crystal & symmetry & functional & energy of formation [eV/atom] \\
\hline
Mg8Cd16OSe15S8 & P1, triclinic & HSEsol & -1.0 \\
CaPd2Cu3 & P6/mmm, hexagonal & r2SCAN & -0.3 \\
Te2O5 & P21, monoclinic & r2SCAN & -1.0 \\
Sr3P4 & Fdd2, orthorhombic & r2SCAN+rVV10 & -1.2 \\